Computed values

- HfNbF6 [Fm-3m]: MACE-MPA-0 (machine-learned potential) (remark: without LO-TO splitting) highest zone-center phonon 478 cm-1
- InAl4N2P3 [R3m]: DFT (r2SCAN) formation energy -0.62 eV/atom